Simulation summary

formula  space group  theory  remark  electron band mass [m_0]
TlMgGaI2Br4  C2  PBEsol  -  0.77
MgGeN<sub>2</sub> (magnesium germanium nitride)  No. 160  LDA  doubtful: the gap is so narrow that the bands may be inverted  0.11
Li2CdGeBr6  R3  PBEsol  -  1.03
MgCd<sub>2</sub>C<sub>3</sub>N<sub>6</sub>  No. 12  MGGAC  -  0.65
Sr<sub>4</sub>AsBiO  No. 107  r2SCAN-L  -  0.27
Cu2MgSiSe2Te2  Fmm2  r2SCAN  -  0.16
Al2GaBAs4  Pmm2  r2SCAN  -  0.21
Pb<sub>3</sub>Zn<sub>2</sub>S<sub>5</sub>  No. 166  HSE06  -  0.27
Rb<sub>3</sub>YBr<sub>6</sub>  No. 148  PBEsol  -  0.48
SnHfSi<sub>2</sub>O<sub>8</sub>  No. 10  PBEsol  -  0.50
BeCdZn<sub>2</sub>Se<sub>4</sub>  No. 8  LDA  -  0.11
Mg<sub>3</sub>Zn<sub>2</sub>SeTe<sub>4</sub>  No. 160  PBEsol  -  0.14
In<sub>2</sub>Ga<sub>2</sub>SSe<sub>3</sub>  No. 6  optB86b-vdW  -  0.13
BeHg<sub>2</sub>Zn<sub>2</sub>Te<sub>5</sub>  No. 160  r2SCAN+D3(BJ)  -  0.08
Ca<sub>4</sub>N<sub>2</sub>HI  No. 166  PBEsol  -  0.70
CaCdZnTe2Se  C2  PBEsol  -  0.14
CuInSiTe3Se  P1  HSE06  doubtful  0.29
LuSbO<sub>4</sub>  No. 65  LMBJ  -  0.39
In<sub>2</sub>Al<sub>2</sub>AsSb<sub>3</sub>  No. 156  TASK  -  0.08
CsRb<sub>3</sub>Tl<sub>2</sub>In<sub>2</sub>Te<sub>4</sub>  No. 6  PBEsol  -  0.56
Au<sub>2</sub>Al<sub>2</sub>Se<sub>3</sub>Te  No. 5  OFR2  -  0.19
SrCd<sub>2</sub>TeO<sub>6</sub>  No. 148  PBEsol  -  0.28
Mg<sub>5</sub>NiO<sub>6</sub>  No. 12  PBEsol  doubtful  4.34
RbZnI<sub>3</sub>  No. 36  r2SCAN  -  0.36